DFT results

With HSE06, we obtain for a gallium–indium defect pair (Ga_Si–In_Si) in diamond cubic silicon (charge -1, spin 1/2, about C3v symmetry, nucleus: Si with 3 Si at 2.34 to 2.35 Å and 1 Ga at 2.37 Å, 2.37 Å from the atom with the most spin, mean of 3 alike) a net spin on the atom (in its Voronoi cell) of 0.026 electrons, a net p spin on the atom (in its PAW sphere) of 0.005 electrons and a net d spin on the atom (in its PAW sphere) of 0.003 electrons.